Computed values

Mn₂GeSe₄ in I4̄2m | PBEsol+DMFT | long-time d-shell moment in the paramagnet (maximum over sites) 4.698 μ_B | maximum instantaneous local moment of a d shell 4.731 μ_B
MnFe2Si in Fm-3m, -2% biaxial strain in the (001) plane | PBEsol+DMFT | long-time d-shell moment in the paramagnet (maximum over sites) 2.598 μ_B | maximum instantaneous local moment of a d shell 2.961 μ_B